Computed values

FePbGe in Pbcm
functional: MS-PBEl
remark: doubtful: it includes the strain energy of another functional's geometry
energy relative to the Ima2 order: -67.86 meV/atom